Computed values

Task: estimate the r²SCAN result for InRhTiO<sub>5</sub> (space group Cc).
Answer: volume 10.9 Å³/atom

Q: What does r2SCAN+U give for Zn3VO5 (space group I41/a) (remark: the magnetic order is undecided)?
A: The net magnetic moment is 0.11 μB/atom.

Q: What does r2SCAN+rVV10 give for BaMgTe<sub>2</sub> (space group I4/mcm)?
A: The density is 5.25 g/cm³, the energy above competing phases is 51 meV/atom and the cohesive energy is 3.79 eV/atom.

Q: What does r2SCAN+rVV10 give for Y<sub>3</sub>CuAs<sub>2</sub>O<sub>2</sub> (space group R3m)?
A: The volume is 18.3 Å³/atom.

Task: estimate the r2SCAN+rVV10 result for Ta<sub>3</sub>Al<sub>3</sub>Bi<sub>4</sub> (space group P4/mmm).
Answer: volume 23.2 Å³/atom

Q: What does r²SCAN give for CaMo4Au2 (space group P4mm)?
A: The density is 10.20 g/cm³, the energy above competing phases is 314 meV/atom, the cohesive energy is 4.51 eV/atom and the states at Fermi level is 0.79 per eV per atom.

Q: What does r²SCAN give for Al<sub>2</sub>Sb<sub>3</sub>F<sub>15</sub> (space group R3)?
A: The bulk modulus is 33 GPa.

Task: estimate the r²SCAN result for a Th<sub>2</sub>Mn<sub>3</sub>Al(0001) slab (space group R-3m).
Answer: surface energy 1.60 J/m2

Task: estimate the r²SCAN result for Ga<sub>6</sub>Bi (space group R-3m).
Answer: net magnetic moment 0.00 μB/atom

Q: What does r²SCAN give for a BiFeSiO<sub>5</sub>(100) slab (space group C2/c)?
A: The ionization energy is 6.12 eV.

Task: estimate the r²SCAN result for CoTi<sub>2</sub>WN<sub>5</sub> (space group P3m1).
Answer: formation energy -0.78 eV/atom

Task: estimate the r2SCAN+DMFT at 600 K with a fixed double counting result for Cr3Fe3Si2P (space group P-62m) (double counting: fixed, bands: r2scan, kelvin: 600).
Answer: magnetic ions' share of the states at the poorer edge of the gap by DMFT, taken as 0 if there is no gap or a wide band sets it 0.00 %